We ran RPBE on a nanosheet of copper tin oxide (CuSnO2) (ε_biax = +1.6% in plane) and found that its density of states N(E) averaged over approximately E_F ± 0.2 eV is 0.412 states/eV per atom, its strain energy E_s is 5.749 meV per atom and its mean in-plane 2D stress (positive = tensile) is 1.384 N/m.
When CoNaP2O7 (space group C2, no. 5) is calculated with r²SCAN, the magnetic moment is 0.0 μ_B/atom.